## Ta(NtBu)(NEt2)3 adsorbed on hydroxylated α-Al2O3(0001), with 15.3 bridging OH per nm², coverage 0.73 per nm², intact
r2SCAN+rVV10 results
adsorption-induced deformation energy of the surface: 0.01 eV
ΔE_def of the adsorbate: 0.08 eV
adsorbate-surface interaction energy relative to the deformed fragments: -1.28 eV
dispersion component of the adsorption energy from the nonlocal correlation functional: -0.93 eV

## Si₂Cl₆ on 1 ML H-capped Si(111) (one H atop each top Si), coverage 0.87 per nm², intact
r2SCAN+rVV10 results
adsorption-induced deformation energy of the surface: 0.00 eV
ΔE_def of the adsorbate: 0.00 eV
adsorbate-surface interaction energy relative to the deformed fragments: -0.31 eV
dispersion component of the adsorption energy from the nonlocal correlation functional: -0.28 eV

## atomic N adsorbed on fluorinated bixbyite Y2O3(111), with 3.1 bridging F per nm², coverage 0.52 per nm²
r2SCAN+rVV10 results
remark: a bond of the surface opens
adsorption-induced deformation energy of the surface: 2.57 eV
adsorbate-surface interaction energy relative to the deformed fragments: -4.44 eV
dispersion component of the adsorption energy from the nonlocal correlation functional: -0.10 eV
adsorption ΔZPE: 0.10 eV
highest-frequency harmonic mode of the adsorbate: 1178 cm-1

## O₂ adsorbed on hydroxylated m-HfO₂(001), 7.6 bridging OH nm⁻², coverage 0.95 per nm², intact
r2SCAN+rVV10 results
adsorption-induced deformation energy of the surface: 0.01 eV
ΔE_def of the adsorbate: 0.00 eV
adsorbate-surface interaction energy relative to the deformed fragments: -0.23 eV
dispersion component of the adsorption energy from the nonlocal correlation functional: -0.13 eV
adsorption ΔZPE: 0.02 eV
highest-frequency harmonic mode of the adsorbate: 1608 cm-1

## GaMe3 adsorbed on α-cristobalite SiO2(101) with 4.9 Si-CH3 per nm², coverage 0.61 per nm², intact
r2SCAN+rVV10 results
adsorption-induced deformation energy of the surface: 0.03 eV
ΔE_def of the adsorbate: 0.01 eV
adsorbate-surface interaction energy relative to the deformed fragments: -0.44 eV
dispersion component of the adsorption energy from the nonlocal correlation functional: -0.29 eV

## MoO₂Cl₂ on a fluorinated rutile TiO₂(110) slab with 5.2 terminal and 5.2 bridging F per square nanometre, coverage 0.87 per nm², intact
r2SCAN+rVV10 results
remark: the surface is metastable, as it has a lower form
adsorption-induced deformation energy of the surface: 2.11 eV
ΔE_def of the adsorbate: 1.34 eV
adsorbate-surface interaction energy relative to the deformed fragments: -4.06 eV
dispersion component of the adsorption energy from the nonlocal correlation functional: -0.43 eV
adsorption ΔZPE: 0.05 eV
highest-frequency harmonic mode of the adsorbate: 1045 cm-1

## BuOH adsorbed on bare Cu2O(111), coverage 0.81 per nm², intact
r2SCAN+rVV10 results
adsorption-induced deformation energy of the surface: 0.42 eV
ΔE_def of the adsorbate: 0.05 eV
adsorbate-surface interaction energy relative to the deformed fragments: -1.98 eV
dispersion component of the adsorption energy from the nonlocal correlation functional: -0.38 eV

## atomic Cl adsorbed on bare Pd(111), coverage 0.95 per nm²
r2SCAN+rVV10 results
adsorption-induced deformation energy of the surface: 0.11 eV
adsorbate-surface interaction energy relative to the deformed fragments: -3.56 eV
dispersion component of the adsorption energy from the nonlocal correlation functional: -0.20 eV
adsorption ΔZPE: 0.03 eV
highest-frequency harmonic mode of the adsorbate: 253 cm-1

## InCl₃/Ir(111), clean surface, coverage 0.98 per nm², intact
r2SCAN+rVV10 results
remark: at best metastable, as a reacted form is lower in r2SCAN+rVV10
adsorption-induced deformation energy of the surface: 0.15 eV
ΔE_def of the adsorbate: 2.12 eV
adsorbate-surface interaction energy relative to the deformed fragments: -5.13 eV
dispersion component of the adsorption energy from the nonlocal correlation functional: -0.63 eV
adsorption ΔZPE: 0.02 eV
highest-frequency harmonic mode of the adsorbate: 375 cm-1

## SiHMe3 adsorbed on Ge(100)-(2×1), with one Cl on each dimer atom, coverage 0.78 per nm², intact
r2SCAN+rVV10 results
adsorption-induced deformation energy of the surface: 0.00 eV
ΔE_def of the adsorbate: 0.00 eV
adsorbate-surface interaction energy relative to the deformed fragments: -0.27 eV
dispersion component of the adsorption energy from the nonlocal correlation functional: -0.19 eV

## SiCl₄ adsorbed on GaAs(100)-(2×2), ending in As dimers with one H each, coverage 0.78 per nm², intact
r2SCAN+rVV10 results
adsorption-induced deformation energy of the surface: 0.01 eV
ΔE_def of the adsorbate: 0.00 eV
adsorbate-surface interaction energy relative to the deformed fragments: -0.42 eV
dispersion component of the adsorption energy from the nonlocal correlation functional: -0.33 eV
adsorption ΔZPE: 0.01 eV
highest-frequency harmonic mode of the adsorbate: 614 cm-1

## TiN(111) with 1 ML NH on the next N sites and adsorbed PH₃, coverage 1.08 per nm², intact
r2SCAN+rVV10 results
remark: an idealized termination
adsorption-induced deformation energy of the surface: 0.01 eV
ΔE_def of the adsorbate: 0.00 eV
adsorbate-surface interaction energy relative to the deformed fragments: -0.22 eV
dispersion component of the adsorption energy from the nonlocal correlation functional: -0.14 eV
adsorption ΔZPE: 0.03 eV
highest-frequency harmonic mode of the adsorbate: 2394 cm-1

## CF₄ on unpassivated C54-TiSi₂(001), coverage 0.64 per nm², intact
r2SCAN+rVV10 results
remark: the thin slab distorts; the surface is metastable, as it has a lower form
adsorption-induced deformation energy of the surface: 0.01 eV
ΔE_def of the adsorbate: 0.03 eV
adsorbate-surface interaction energy relative to the deformed fragments: -0.35 eV
dispersion component of the adsorption energy from the nonlocal correlation functional: -0.17 eV
adsorption ΔZPE: 0.01 eV
highest-frequency harmonic mode of the adsorbate: 1271 cm-1

## H2O adsorbed on β-Si3N4(10-10) with 4.5 NH2 and 4.5 NH per nm², coverage 0.76 per nm², intact
r2SCAN+rVV10 results
adsorption-induced deformation energy of the surface: 0.11 eV
ΔE_def of the adsorbate: 0.02 eV
adsorbate-surface interaction energy relative to the deformed fragments: -0.73 eV
dispersion component of the adsorption energy from the nonlocal correlation functional: -0.11 eV
adsorption ΔZPE: 0.08 eV
highest-frequency harmonic mode of the adsorbate: 3832 cm-1

## Si(OEt)4 adsorbed on amorphous InGaZnO4 with 6.9 OH per nm², coverage 0.86 per nm², intact
r2SCAN+rVV10 results
remark: partly dissociated, with a bond stretched by over 18%; one small patch, and a learned potential made the glass; the surface is metastable, as it has a lower form; a bond of the surface opens
adsorption-induced deformation energy of the surface: 1.99 eV
ΔE_def of the adsorbate: 3.88 eV
adsorbate-surface interaction energy relative to the deformed fragments: -7.57 eV
dispersion component of the adsorption energy from the nonlocal correlation functional: -0.81 eV

## Hf(NEtMe)4 adsorbed on bare monoclinic ZrO2(-111), coverage 0.75 per nm², intact
r2SCAN+rVV10 results
adsorption-induced deformation energy of the surface: 1.38 eV
ΔE_def of the adsorbate: 2.79 eV
adsorbate-surface interaction energy relative to the deformed fragments: -7.76 eV
dispersion component of the adsorption energy from the nonlocal correlation functional: -1.32 eV